Computed values

r2SCAN molecular dynamics predicts that one impact of a neutral 25 eV Ar atom on Si(100)-(2×1), with one Br on each dimer atom (incident along the normal, on a line that passes 0.93 Å from Br 2.1 Å above the top and 0.70 Å from Si at the top, slab at 0 K, depths below the host's highest atom, negative above it) (remark: one trajectory, not a mean) has a projectile depth in the 1.2 fs snapshot of -5.82 Å, a projectile depth in the 7.1 fs snapshot of -5.17 Å, a projectile depth in the 13 fs snapshot of -4.52 Å, a projectile depth in the 19.2 fs snapshot of -3.88 Å, a projectile depth in the 26.8 fs snapshot of -3.27 Å and a projectile depth in the 28.6 fs snapshot of -3.17 Å.